Computed values

compound	space group	functional	theoretical E_g [eV]
orthorhombic InI	Cmcm	HSE06@PBE	1.30